Within r²SCAN, tetragonal intermetallic Th2ScNi2 (space group P4/mbm) is found to have a Ni–Ni nearest-neighbor distance of 2.69 Å, a Th–Ni nearest-neighbor distance of 2.85 Å and a Sc–Ni nearest-neighbor distance of 3.00 Å. Within r2SCAN+rVV10, monoclinic CeTe4Br6 (space group C2/m) is found to have a Ce 5d electron count per atom (filled states) of 2.0, a Ce 4f electron count per atom (filled states) of 1.0, a mean energy of the filled cerium 4f states measured from the valence band edge of -1.14 eV, a Te 5s electron count per atom (filled states) of 1.9, a mean energy of the filled tellurium 5s states measured from the valence band edge of -10.60 eV and a Te 5p electron count per atom (filled states) of 3.7.